HSE06+BSE gives Ga5H9 (I4mm) a median optical excitation energy of 5.170 eV.

TM gives Sc6TeO12 (R-3) a median optical excitation energy of 8.117 eV.

DFT (PBEsol) gives In3Al2Sb3As2 (Cm) a median optical excitation energy of 3.120 eV.

SOGGA gives MgCdSe2 (Amm2) (-0.5% biaxial strain in the (100) plane) a median optical excitation energy of 5.290 eV, an E(ε) − E(0) of 0.234 meV atom⁻¹ and a mean in-plane normal stress in the tension-positive convention of -0.162 GPa.

DFT (PBEsol) predicts that Lu2O3 (Cmcm) (-3% biaxial strain in the (010) plane) has a median optical excitation energy of 8.801 eV, an E(ε) − E(0) of 25.06 meV atom⁻¹ and a mean in-plane normal stress in the tension-positive convention of -10.82 GPa.

DFT (r2SCAN) predicts that W3MoO12 (I4mm) (+1.2% strain applied along the [100] axis) has a median optical excitation energy of 4.692 eV, an E(ε) − E(0) of 2.919 meV atom⁻¹ and a uniaxial stress (tension positive) of 5.789 GPa.

DFT (r2SCAN) gives Sr4GeSeBr2 (P2/m) a median optical excitation energy of 2.958 eV.

DFT (r2SCAN) predicts that BeK2F4 (I-42m) has a median optical excitation energy of 19.29 eV.

DFT (PBEsol) gives Ag3ZrF7 (R3m) a median optical excitation energy of 8.312 eV.

r2SCAN+rVV10 gives MoO3-II (P21/m) (-1.5% biaxial strain in the (001) plane, other dimensions held) a median optical excitation energy of 5.874 eV, an E(ε) − E(0) of 6.047 meV atom⁻¹ and a mean in-plane normal stress in the tension-positive convention of -5.008 GPa.

TASK predicts that ScZrNO2 (Imma) has a median optical excitation energy of 6.461 eV.

HSE06+BSE gives Ni2In-type SrF2 a median optical excitation energy of 11.85 eV.

DFT (r2SCAN) gives KIF6 (R-3m) a median optical excitation energy of 8.446 eV.

DFT (PBEsol) predicts that PbSnZn2Te4 (P3m1) has a median optical excitation energy of 3.120 eV.

r2SCAN+D3(BJ) gives SiSSe (P21/c) (+1% uniaxial strain along [001]) a median optical excitation energy of 6.853 eV, an E(ε) − E(0) of 0.396 meV atom⁻¹ and a uniaxial stress (tension positive) of 0.546 GPa.

revTPSS predicts that Ba2MgSeO6 (Fm-3m) (ε_biax = +2.4% in the (001) plane) has a median optical excitation energy of 8.846 eV, an E(ε) − E(0) of 8.262 meV atom⁻¹ and a mean in-plane normal stress in the tension-positive convention of 4.325 GPa.

DFT (PBEsol) predicts that Ca2ZrPbO6 (P21/c) has a median optical excitation energy of 7.110 eV.

DFT (r2SCAN) gives Cd2La3YO8 (Amm2) a median optical excitation energy of 7.699 eV.

DFT (LDA) gives BaSrAgSb (F-43m) a median optical excitation energy of 0.888 eV.

DFT (PBEsol) gives Ti4Co3IrSb4 (P-43m) a median optical excitation energy of 2.922 eV.

HSE06+BSE predicts that SiO2 (P6322) (-2.4% uniaxial strain along [11-20]) has a median optical excitation energy of 11.34 eV.

r2SCAN50 predicts that Al2SSeTe (P1) (62% unlike-species pairs, P1 ordering) has a median optical excitation energy of 8.865 eV.

DFT (PBEsol) gives cinnabar CdTe (P3_121) (sheared by +3.6% between the [11-20] and [0001] axes) a median optical excitation energy of 3.194 eV, an E(ε) − E(0) of 2.389 meV atom⁻¹ and a shear stress component of 0.712 GPa.

r2SCANh predicts that Au2CdSiS3Se (Cm) has a median optical excitation energy of 5.772 eV.